Computed values

monoclinic HfO2 in P21/c, C on O's site next to Si on Hf's site, charge -1, spin 1/2, on the O site with 4 Hf at a mean 2.20 Å, about C1 symmetry, nucleus: O with 3 Hf at 2.06 to 2.11 Å, 2.56 Å from the atom with the most spin | HSE06 hybrid DFT (remark: this charge is never the stable one) | spin-up minus spin-down p occupation in the atom's PAW sphere: 0.061 electrons